DFT results

We ran GGA-PBEsol on B2 NiAl (Pm-3m) ((001) in-plane biaxial strain of +1.5%) (remark: without LO-TO splitting) and found that its ω_max(Γ) is 297 cm⁻¹.